Calculated properties

compound	symmetry	case	theory	remark	result
otherwise bare AlN(11-20) surface	-	reaction C2H5* + H* → C2H6(g) (recombinative desorption) at two bonded surface atoms (Al-C2H5 and N-H), calculated in a cell of 1.07 square nanometers	HSE06-D3(BJ)//r2SCAN+rVV10	its k-points omit Γ, so the gap may be too wide	calculated electronic gap of the thin slab model with its surface states prior to the reaction step 4.04 eV; energy of the slab's highest occupied state with respect to vacuum prior to reaction -6.12 eV; energy of the slab's lowest unoccupied state relative to the vacuum level before reaction -2.08 eV; calculated band gap of the thin slab at the transition state (surface states included) 4.49 eV; calculated electronic gap of the thin slab model with its surface states following the reaction and release of any volatile product 4.74 eV; post-reaction HOMO level of the slab relative to E_vac (any gaseous by-product removed) -6.55 eV
O-transfer channel of the gas-phase RuCl4 + N2O reaction leading to RuOCl4 + N2	-	-	ωB97X-D3(BJ)	a ground state's spin is unsure	entropy change of the reaction at 298 K and 1 bar -18.3 J/(mol K); ΔZPVE from reactants to products -3.3 kJ/mol
a-InGaZnO (In:Ga:Zn = 1:2:1)	-	Ga atom (bonded to 5 O at 1.83 to 2.05 Å), non-defective cell, melt-quench realization 5	r2SCAN with semicore states	such values missed their lab check; a learned potential made the glass	NQCC C_Q for Ga-71 -22.3 MHz
rock-salt AlN co-doped with 4.17 at.% Ga and 4.17 at.% Gd (cation basis)	-	fully relaxed, single Al44Ga2Gd2N48 SQS	HSE06 on r2SCAN+rVV10 geometries	not checked against measurements; 4f levels left out	VBM position with the wurtzite VBM as zero, anion-aligned 0.80 eV; conduction band minimum relative to that of the wurtzite phase, anion-aligned 0.56 eV
vapor-phase ligand metathesis of MoO2Br2 with TiCl4 giving MoO2BrCl and TiBrCl3	-	-	r2SCAN-D4//ωB97X-D3(BJ)	not checked against measurements; a lower saddle may exist	enthalpy change at 298 K from the separated reactants to the singlet activated complex of step 2 of 2 28.6 kJ/mol
gas-phase dissociative electron attachment e⁻ + Y(vinyl)3 → Y(vinyl)2⁻ + C2H3	-	-	ωB97M-V//ωB97X-D3(BJ)	not checked against measurements	minimum energy thermochemically required for the reaction at 0 K 2.89 eV
short-circuited Ir(111)/Hf0.5Zr0.5O2(111)/Ir(111) capacitor with the film in the ferroelectric Pca2_1 phase	-	6 cation planes thick, ordered alloy, fcc Ir strained to fit the film, abrupt single-domain model, polarization counted from cubic fluorite, polarized from bottom to top, with one O vacancy just under cation plane 3 from the bottom (by its place in the cubic fluorite), on a site that is threefold in the bulk, one per 45 Å², neutral cell	PBEsol with a finer k-mesh on r2SCAN+rVV10 geometries	not checked against measurements; includes a local reversal of the film's polarization	vacancy formation energy E_f (O2 reference at 0 K, no correction) 5.47 eV
vacuum-separated Hf0.5Zr0.5O2 (-111) slab containing 6 cation layers and constructed from the monoclinic structure (space group P21/c)	-	Hf and Zr alternating plane by plane, bare surfaces, 2 Sc on Hf sites and 1 O vacancy per 44 Å² lateral cell, dopants in the middle layers	r2SCAN on r2SCAN+rVV10 geometries	not checked against measurements	solution energy of scandium for host + bixbyite Sc2O3 → Sc-doped host + monoclinic HfO2 0.731 eV per Sc; absolute difference in vacuum-level step between the doped and undoped films 0.17 eV
Mo substituting for Cu at the Σ5 (210)[001] symmetric tilt grain boundary in fcc Cu	-	one Mo atom per 0.14 nm² of boundary, pulled along its normal at 0 K with the lateral lattice held, 30-site bicrystal 3.6 Å across at its narrowest with boundaries 12 Å apart, strain counted from the clean bicrystal's length, tension positive	DFT-r2SCAN	not fully relaxed	normal stress under 27% tensile strain 14.6 GPa
ZrSiO4	I41/amd	F on O's site next to N on O's site, charge 0, atom: Si with 2 O at 1.61 Å, 1 N at 1.62 Å and 1 F at 1.71 Å, 1.6 Å from the defect	PBEsol ΔSCF on r2SCAN geometries	such values missed their lab check; the frozen core may make Si's shifts 10 to 20% too large	Si 2p core-level binding energy shift from the defect-free crystal -0.05 eV
amorphous Ga-Zn mixed oxide with a molar Ga-to-Zn ratio of 1:2	-	O atom (bonded to 3 Zn; 2.98 Å from the defect) at interstitial H (charge +1; as a hydroxyl; nearest metals Zn at 2.5 Å, Ga at 2.5 Å, Zn at 2.6 Å, Zn at 2.9 Å and Zn at 3.1 Å)	DFT-r2SCAN	not checked against measurements; a learned potential made the glass; without the cell's charged background, about 0.2 eV higher per unit of positive charge; with the core hole its sign may differ	initial-state O 1s binding energy relative to the average for oxygen in the defect-free film -0.83 eV; initial-state O 1s core-level binding energy shift relative to the same atom in the defect-free structure 0.11 eV
Ir(111) (clean)	-	band of the skeletal bend at N bonded to two C and two Ir (mixed with the antisymmetric Ir-N stretch of N bonded to two C and two Ir; skeletal bend at Ir bonded to 9 Ir and N; the lower in wavenumber of 2 such; one mode per cell) at the reacting site after the step SiMe3* → SiMe2* + Me* (earlier: SiMe3(NMe2) dissociates at its bond to NMe2), cell covering 1.0 square nanometres	r2SCAN+rVV10	such values missed their lab check in r2SCAN+rVV10; the product may have lower forms	wave number (harmonic) 437 1/cm; harmonic vibrational frequency upon H-to-D isotopic substitution 388 1/cm
β-Si3N4	P63/m	Pt on Si's site, charge -2, atom: N with 2 Si at 1.67 to 1.69 Å and 1 Pt at 2.01 Å, 2.0 Å from the defect	r2SCAN ΔSCF	such values missed their lab check; the ground state's spin is unsure	nitrogen 1s core-electron binding energy minus its value at the same site in the defect-free lattice -1.74 eV; N 1s XPS chemical shift vs. the mean of all nitrogen sites in the defect-free crystal -2.05 eV; initial-state contribution to the N 1s core-level shift relative to the same site in the perfect crystal -1.09 eV; core-hole screening component of the nitrogen 1s XPS chemical shift vs. the same crystallographic site in the defect-free crystal -0.65 eV
amorphous Ga-Zn mixed oxide with a molar Ga-to-Zn ratio of 2:1	-	Ga atom (neighbours O at 1.82, 1.83 and 1.94 Å; H at 1.60 Å; nearest metal Zn at 2.79 Å; 1.6 Å from the defect) at an O vacancy holding two H (charge 0; as two H on metals; the missing O was bonded to 2 Ga and 2 Zn; nearest metals Ga at 2.2 Å, Ga at 2.4 Å, Zn at 2.5 Å, Zn at 2.6 Å and Ga at 3.6 Å)	DFT-r2SCAN	such values missed their lab check; a learned potential made the glass	NQCC C_Q for Ga-71 26.2 MHz; EFG tensor asymmetry 0.44
wurtzite GaN	-	Al(Ga)-Mn(Ga) pair, charge +1, spin 3/2, about C1 symmetry, nucleus: Mn with 4 N at 1.87 to 1.93 Å, part of the defect and with the most spin	DD-PBE0 on HSE06 geometries	transition-metal guests' couplings missed their lab check; the orbital term is left out, and may be large	⁵⁵Mn isotropic hyperfine coupling constant -88.0 MHz; ⁵⁵Mn anisotropic hyperfine coupling b (A∥ = a + 2b) -27.5 MHz
amorphous Ga-Zn mixed oxide with a molar Ga-to-Zn ratio of 1:5	-	Ga atom (bonded to 4 O; 3.80 Å from the defect) at an O vacancy (charge 0; the missing O was bonded to 1 Ga and 2 Zn; nearest metals Zn at 1.6 Å, Zn at 1.6 Å, Ga at 1.6 Å, Zn at 3.2 Å and Zn at 3.4 Å)	HSE06 on r2SCAN geometries	such values missed their lab check; a learned potential made the glass	NQCC C_Q for Ga-71 10.3 MHz
Al(hfac)Cl adsorbed on Al/Cu-terminated η2-CuAl(001) (axes b < c < a)	-	hfac: hexafluoroacetylacetonate	rev-vdW-DF2	-	longest intra-adsorbate O-C bond length 1.46 Å; longest intra-adsorbate C-C bond length 1.52 Å; longest intra-adsorbate C-F bond length 1.39 Å
Ti5Si3	P63/mcm	Cr hopping between interstitial positions	PBEsol on r2SCAN geometries	-	local magnetic moment on Cr in the most stable configuration 0.96 Bohr magnetons
glassy HfAl2O5	-	one Ar atom, min.-energy site, 1 cell, d(center–nearest atom) = 0.64 Å in pristine glass, min. contact d(Ar···Al) = 2.63 Å	r2SCAN+rVV10	not checked against measurements; a learned potential made the glass; bonds of the glass change	energy of solution from the gas phase (negative if energetically favourable) 1.15 eV; zero-point vibrational energy (ZPVE) correction to the solution energy 0.03 eV
pre-reactive complex for gas-phase ligand exchange between RuHCl3 and BH3 to form RuH2Cl2 and BH2Cl	-	multiplicity = 1	ωB97M-V//ωB97X-D3(BJ)	not checked against measurements; a ground state's spin is unsure	ΔH(298 K) relative to separated reactants -55.3 kJ/mol
O-deficient, Lu-doped monoclinic HfO2 (P21/c), 6.25% of cation sites holding Lu and 1.56% of O sites empty for charge neutrality	-	εxx = εyy = -2% referred to the polar phase's (001) plane, this phase's own lowest-energy orientation, one SQS realization, Hf30Lu2O63	DFT (LDA)	not checked against measurements	relative energy with respect to the ferroelectric Pca2_1 film -31.0 meV per formula unit
Ni/Si-terminated NiSi(010) with one Ni atom 0.1 Å below the surface replaced by Pt	-	lattice constants ordered b < a < c	RPBE on rescaled rev-vdW-DF2 geometries	the same calculation in rev-vdW-DF2 missed its lab check on pure metals	Pt-on-Ni substitutional formation energy E_form with chemical potentials from the elemental solids (Ni ferromagnetic) -0.58 eV; energy of the impurity at this site relative to the same kind of site 5.0 Å deep (negative means more stable here) -0.32 eV
gaseous Sn(O)H	-	name: hydridooxotin	binary-encounter-Bethe (BEB) theory on G0W0 levels//ωB97X-D3(BJ)	not checked against measurements	Maxwellian EII rate coefficient at kT_e = 2 eV 2.6e-16 m³/s; Maxwellian EII rate coefficient at kT_e = 3 eV 1.9e-15 m³/s; Maxwellian EII rate coefficient at kT_e = 5 eV 1.1e-14 m³/s; Maxwellian EII rate coefficient at kT_e = 10 eV 5.2e-14 m³/s
Sn(NMe2)4 adsorbed on bare TiN(111), ending in Ti	-	coverage 1.08 per nm², reacted: split into SnC6H16N3 (on Ti), C2H6N (on Ti) and 2 × H (on Ti), 1 Sn-N and 2 C-H bonds opened	rev-vdW-DF2	-	shortest interfacial Sn-Ti bond, adsorbate Sn to substrate Ti 2.62 Å